Computed values

Cd2S2SeZn [P1] by DFT (PBEsol) → enthalpy of formation -0.55 eV atom⁻¹
BHf5N4 [I4/m] by AM05 → enthalpy of formation -1.67 eV atom⁻¹
In5GaP2Bi4 [C2] by rVV10 (remark: doubtful: it includes the strain energy of another functional's geometry) → enthalpy of formation 0.02 eV atom⁻¹
Heusler MnNi2Sb by MS2 (remark: doubtful: it includes the strain energy of another functional's geometry) → enthalpy of formation -0.17 eV atom⁻¹
MgS3Zn2 [Cmc2_1] by r²SCAN-L (remark: doubtful: it includes the strain energy of another functional's geometry) → enthalpy of formation -1.16 eV atom⁻¹
CrZr4 [R-3m] by DFT (r2SCAN) → enthalpy of formation 0.20 eV atom⁻¹
Al2AsSb [R3m] by SG4 → enthalpy of formation -0.16 eV atom⁻¹
NaCd2AlSe3S [Cm] by DFT (PBEsol) → enthalpy of formation -0.81 eV atom⁻¹
ZrAsP [P4/nmm] by DFT-LDA → enthalpy of formation -1.03 eV atom⁻¹
Cu2MgS4Si [Pc] by DFT (PBEsol) → enthalpy of formation -0.74 eV atom⁻¹
Mg2P2Zn [P3m1] by DFT (r2SCAN) → enthalpy of formation -0.64 eV atom⁻¹
AlInZn2 [P4/mmm] by BEEF-vdW → enthalpy of formation 0.11 eV atom⁻¹
Cu2PS4 [I-42m] by DFT-LDA (remark: doubtful: it includes the strain energy of another functional's geometry) → enthalpy of formation -0.34 eV atom⁻¹
KH3N3C3O3Cl [R3m] by MACE-MPA-0 (machine-learned potential) → enthalpy of formation -0.97 eV atom⁻¹
Ag2ZnI4 [P-42m] by TM → enthalpy of formation -0.46 eV atom⁻¹
Cu4IrNi [P4/mmm] by SevenNet-l3i5 (machine-learned potential) → enthalpy of formation 0.07 eV atom⁻¹
AlSiY [P-6m2] by DFT (r2SCAN) → enthalpy of formation -0.67 eV atom⁻¹
Hg5S3SeTe [R3m] by DFT (PBEsol) → enthalpy of formation -0.17 eV atom⁻¹
HfMoN4Ti2 [P3m1] by MACE-MPA-0 (machine-learned potential) → enthalpy of formation -1.34 eV atom⁻¹
Hg2Pb4Se3Te3 [Cm] by DFT-LDA → enthalpy of formation -0.28 eV atom⁻¹
NiSiTa [C2/m] by SevenNet-0 (machine-learned potential) → enthalpy of formation -0.64 eV atom⁻¹
GeMn5 [P-3m1] by PET-OMat-S (machine-learned potential) → enthalpy of formation -0.05 eV atom⁻¹
AlOPSeTe2 [P1] by r²SCAN+D3(BJ) (remark: doubtful: it includes the strain energy of another functional's geometry) → enthalpy of formation -0.73 eV atom⁻¹
Ca2Se3Sr [P-3m1] by DFT (r2SCAN) → enthalpy of formation -2.33 eV atom⁻¹